Calculated properties

With r²SCAN, we obtain for LaCd3As3 [P63/mmc] a net magnetic moment μ of 0.00 Bohr magnetons per atom.

With r²SCAN, we obtain for Gd3Co7Ir2B6 [Cmmm] a net magnetic moment μ of 1.07 Bohr magnetons per atom.

With r²SCAN, we obtain for Ca$_{2}$Ir$_{3}$Be [R$\bar{3}$m, no. 166] a net magnetic moment μ of 0.09 Bohr magnetons per atom.

With r2SCAN+rVV10, we obtain for K$_{2}$HfF$_{6}$ [P4/mnc, no. 128] a net magnetic moment μ of 0.00 Bohr magnetons per atom.

Calculations on FeB$_{4}$ [P4$_{2}$/nmc, no. 137] with GGA-PBE yield a net magnetic moment μ of 0.00 Bohr magnetons per atom.

With r2SCAN+rVV10, we obtain for AcPtSb [P2$_{1}$3, no. 198] a net magnetic moment μ of 0.00 Bohr magnetons per atom.

Calculations on InTaS$_{3}$I [P2$_{1}$/m, no. 11] with r2SCAN+rVV10 yield a net magnetic moment μ of 0.00 Bohr magnetons per atom.

Calculations on Sc3Te4 [R3m] with r2SCAN+rVV10 yield a net magnetic moment μ of 0.00 Bohr magnetons per atom.

Calculations on Sc$_{2}$Os$_{5}$B$_{4}$ [Pbam, no. 55] with r²SCAN yield a net magnetic moment μ of 0.00 Bohr magnetons per atom.

Calculations on Rb$_{3}$Ag$_{2}$Cl$_{7}$ [I4/mmm, no. 139] with r2SCAN+rVV10 yield a net magnetic moment μ of 0.00 Bohr magnetons per atom.

Calculations on K$_{3}$Fe$_{2}$Ge$_{2}$S$_{8}$ [P$\bar{1}$, no. 2] with r²SCAN yield a net magnetic moment μ of 0.00 Bohr magnetons per atom.

With r2SCAN+rVV10, we obtain for CsZnCrSe$_{3}$ [Cmcm, no. 63] (remark: the magnetic order is undecided) a net magnetic moment μ of 0.50 Bohr magnetons per atom.

Calculations on Tl$_{3}$Fe$_{3}$O$_{2}$Cl$_{8}$ [Fmm2, no. 42] with r2SCAN+U+rVV10 (remark: the magnetic order is undecided) yield a net magnetic moment μ of 0.31 Bohr magnetons per atom.

With r²SCAN, we obtain for K$_{2}$CuTaSe$_{4}$ [Fddd, no. 70] a net magnetic moment μ of 0.00 Bohr magnetons per atom.

Calculations on CsCoCl$_{4}$ [F222, no. 22] with r2SCAN+U yield a net magnetic moment μ of 0.00 Bohr magnetons per atom.

With r2SCAN+rVV10, we obtain for Cs$_{2}$TlScF$_{6}$ [Fm$\bar{3}$m, no. 225] a net magnetic moment μ of 0.00 Bohr magnetons per atom.